Computed values

* surface-hydroxylated m-HfO₂(001) (7.6 OH_br/nm²), F atom (bonded to Si, and to Hf of the surface) of intact adsorbed SiF4, at a coverage of 0.95/nm²: PBEsol ΔSCF on r2SCAN+rVV10 geometries (remark: not checked against measurements) F 1s core-electron binding energy shift (ΔCEBE) relative to F bound to Si in an isolated SiF₄ molecule -3.88 eV